[r2SCAN] tetragonal MnFe2Pt3 [P4/mmm, #123] (remark: not the ground state): elastic constant C44 = 82.24 GPa, largest spin moment on one atom = 4.144 μB
[PBEsol] Al7P4Sb3 [R3m]: elastic constant C44 = 30.94 GPa, Poisson's ratio (Hill average) = 0.274, Vickers hardness (empirical estimate) = 5.486 GPa, longitudinal speed of sound in a polycrystal = 5.896 km/s, transverse speed of sound in a polycrystal = 3.288 km/s, elastic Debye temperature = 378.2 K
[GFN1-xTB (tight binding)] rhombohedral Ga2Al3P2As3 [R3m, #160]: elastic constant C44 = 28.12 GPa, Poisson's ratio (Hill average) = 0.286, Vickers hardness (empirical estimate) = 4.915 GPa, longitudinal speed of sound in a polycrystal = 5.345 km/s, transverse speed of sound in a polycrystal = 2.926 km/s, elastic Debye temperature = 345.9 K
[MACE-MPA-0+D3(BJ) (machine-learned potential)] rhombohedral Mg3Y2O6 [R3m, #160]: elastic constant C44 = 46.50 GPa, Poisson's ratio (Hill average) = 0.311, longitudinal speed of sound in a polycrystal = 6.429 km/s, transverse speed of sound in a polycrystal = 3.370 km/s, elastic Debye temperature = 468.0 K
[PET-OMat-S (machine-learned potential)] tetragonal Sc2TiGeN [P4/mmm, #123]: elastic constant C44 = 58.05 GPa, Poisson's ratio (Hill average) = 0.274, longitudinal speed of sound in a polycrystal = 6.605 km/s, transverse speed of sound in a polycrystal = 3.686 km/s, elastic Debye temperature = 487.1 K
[MACE-MPA-0 (machine-learned potential)] trigonal Sr3TiAl2O9 [P-3m1, #164]: elastic constant C44 = 78.53 GPa, Poisson's ratio (Hill average) = 0.290, longitudinal speed of sound in a polycrystal = 7.336 km/s, transverse speed of sound in a polycrystal = 3.991 km/s, elastic Debye temperature = 584.6 K
[PET-OMat-S (machine-learned potential)] tetragonal Hf2CrIn [P4/mmm, #123]: elastic constant C44 = 47.54 GPa, Poisson's ratio (Hill average) = 0.350, longitudinal speed of sound in a polycrystal = 3.701 km/s, transverse speed of sound in a polycrystal = 1.778 km/s, elastic Debye temperature = 221.8 K
[PBE0-1/3] rhombohedral Sr2InRh3O8 [R3m, #160]: elastic constant C44 = 5.13 GPa, Poisson's ratio (Hill average) = 0.408
[PET-OMAD-S (machine-learned potential)] tetragonal HfNbMo2 [P4/mmm, #123]: elastic constant C44 = 28.61 GPa, Poisson's ratio (Hill average) = 0.393, longitudinal speed of sound in a polycrystal = 4.373 km/s, transverse speed of sound in a polycrystal = 1.838 km/s, elastic Debye temperature = 240.7 K
[SevenNet-0 (machine-learned potential)] tetragonal YSbSe [I4/mmm, #139]: elastic constant C44 = 11.41 GPa, Poisson's ratio (Hill average) = 0.344, longitudinal speed of sound in a polycrystal = 3.807 km/s, transverse speed of sound in a polycrystal = 1.858 km/s, elastic Debye temperature = 209.8 K
[PET-MAD-S 1.6 (machine-learned potential)] SrGeCl [R-3m]: elastic constant C44 = 12.60 GPa, Poisson's ratio (Hill average) = 0.244, longitudinal speed of sound in a polycrystal = 3.237 km/s, transverse speed of sound in a polycrystal = 1.885 km/s, elastic Debye temperature = 204.1 K
[SevenNet-0 (machine-learned potential)] tetragonal AgInGa4Te4Se4 [P-42m, #111]: elastic constant C44 = 12.76 GPa, highest zone-centre vibration of the computed cell = 222.6 cm⁻¹, Poisson's ratio (Hill average) = 0.324, longitudinal speed of sound in a polycrystal = 2.849 km/s, transverse speed of sound in a polycrystal = 1.452 km/s, elastic Debye temperature = 156.7 K
[MACE-MPA-0 (machine-learned potential)] rhombohedral MgZn2In2O6 [R3m, #160]: elastic constant C44 = 46.48 GPa, Poisson's ratio (Hill average) = 0.335, longitudinal speed of sound in a polycrystal = 5.741 km/s, transverse speed of sound in a polycrystal = 2.862 km/s, elastic Debye temperature = 404.2 K
[PET-OMat-S (machine-learned potential)] Sc3AuGa3Si2 [P-62m]: elastic constant C44 = 42.83 GPa, Poisson's ratio (Hill average) = 0.382, longitudinal speed of sound in a polycrystal = 4.401 km/s, transverse speed of sound in a polycrystal = 1.921 km/s, elastic Debye temperature = 247.4 K
[rev-vdW-DF2] LaZn [Pm-3m]: elastic constant C44 = 33.30 GPa, Poisson's ratio (Hill average) = 0.276, longitudinal speed of sound in a polycrystal = 3.619 km/s, transverse speed of sound in a polycrystal = 2.013 km/s, elastic Debye temperature = 223.6 K
[EAM (force field)] tetragonal FePdPt2 [P4/mmm, #123]: elastic constant C44 = 100.4 GPa, Poisson's ratio (Hill average) = 0.370, longitudinal speed of sound in a polycrystal = 4.657 km/s, transverse speed of sound in a polycrystal = 2.114 km/s, elastic Debye temperature = 295.3 K